{"formula": "NbFeP", "sg": "F-43m", "xc": "PBEsol", "minimum optical phonon frequency ω_min at the Γ point (imaginary modes negative) [1/cm]": 296.8, "birefringence (ne − no)": 0.000}